DFT results

At the r²SCAN+rVV10 level, W2MoS3Se3 (space group #8) (remark: doubtful) shows an electron band mass of 0.54 m_0.
At the rev-vdW-DF2 level, GeBi2Te4 (space group R3m) (remark: doubtful: the gap is so narrow that the bands may be inverted) shows an electron band mass of 0.12 m_0.
According to rev-vdW-DF2, orthorhombic GeS (space group Pnma) has an electron band mass of 0.26 m_0.
According to PBE+D3, Si2CO6 (space group C222) has an electron band mass of 0.55 m_0.
According to PBE+rVV10L+U, Zn6Se3TeS2 (space group #3) has an electron band mass of 0.10 m_0.
At the PBE level, yttrium orthoniobate (YNbO4) (space group #13) shows an electron band mass of 1.98 m_0.
At the PBEsol level, Sr2ZrTiO6 (space group P4/m) shows an electron band mass of 0.61 m_0.
According to PBE+D3, ordered Cs0.5K0.5HF2 (space group #97) has an electron band mass of 0.53 m_0.
At the revTPSS level, ZrGeHf4O12 (space group #23) shows an electron band mass of 0.63 m_0.
According to LDA (VWN), a free-standing 2D crystal of 2H-tin(IV) sulfide (space group #164) (2L) has an electron band mass of 0.38 m_0.
According to r2SCAN, ordered LaSc4Al0.5In0.5N6 (space group #12) has an electron band mass of 0.41 m_0.
According to LDA, a sheet of ScGe2SbS5 (space group P3m1) (1 layer) has an electron band mass of 1.23 m_0.
According to LDA, Ca4PSbO (space group #107) has an electron band mass of 0.21 m_0.
At the PBE+D3(BJ) level, a sheet of HfSSe (space group Cm) (2 layers) (remark: doubtful) shows an electron band mass of 0.38 m_0.
According to PBE+D3(BJ), Cd2ZnCl6 (space group #12) has an electron band mass of 0.37 m_0.
According to SCAN, a free-standing 2D crystal of PbHgTe2 (space group #160) (2L) has an electron band mass of 0.04 m_0.
At the PBE level, MgCd2ZnS3O (space group #6) shows an electron band mass of 0.18 m_0.
At the LDA level, ScZnAlO4 (space group R3m) shows an electron band mass of 0.71 m_0.
According to LDA, ordered YSc0.5In0.5N2 (space group #160) has an electron band mass of 0.36 m_0.
At the LDA level, ordered Ba0.5Ca0.5Hf0.75Ti0.25O3 (space group #81) (remark: doubtful) shows an electron band mass of 0.86 m_0.
At the PBE+D3 level, a sheet of BiSb3Se3Te3 (space group Cm) (1 layer) shows an electron band mass of 0.11 m_0.
According to PBE, ilmenite sodium metaantimonate has an electron band mass of 0.39 m_0.
At the revPBE+D3(BJ) level, a free-standing 2D crystal of 2H-gallium monosulfide (3L) shows an electron band mass of 0.53 m_0.
At the PBEsol level, a sheet of W2S3Se (space group Cm) (2 layers) (remark: doubtful) shows an electron band mass of 0.50 m_0.